When C on N's site in Hf2ON2 in P1 (site 1a at 0.98 0.2 0.92, in the growth that favours it most) is calculated with r2SCAN with HSE06 band edges, the defect formation energy at the valence band maximum (q = 0) is 2.85 eV and the defect formation energy at the valence band maximum (q = -1) is 4.08 eV.
We ran DFT-r2SCAN on IrCuZn2 in P4/mmm and found that its principal component of the electric field gradient at the iridium site is 8.85 ×10²¹ V/m², its electric field gradient asymmetry η at the iridium nucleus is 0.00, its absolute value of eQV_zz/h at the iridium nucleus is 175 MHz and its position of the highest-frequency peak in the iridium NQR spectrum is 87.3 MHz.
We ran r2SCAN+rVV10 on monoclinic ZnIn2Te2Se2 in C2, monoclinic and found that its Zn root mean square displacement (1D RMSD) at 0 K is 0.051 Å, its In root mean square displacement (1D RMSD) at 0 K is 0.043 Å, its Te root mean square displacement (1D RMSD) at 0 K is 0.041 Å and its Se root mean square displacement (1D RMSD) at 0 K is 0.046 Å.
We ran r2SCAN with HSE06 band edges on interstitial Si in TiSiO4 in F-43m (in the growth that favours it most) (remark: further charges may be stable) and found that its defect formation energy at the valence band maximum (q = +1) is 0.20 eV.